Simulation summary

Within DFT-r2SCAN, FeSiB (No. 12) is found to have a bulk modulus B<sub>0</sub> of 213 GPa.
Within DFT-r2SCAN, Ca2PrRh (Pnma) is found to have a bulk modulus B<sub>0</sub> of 33 GPa.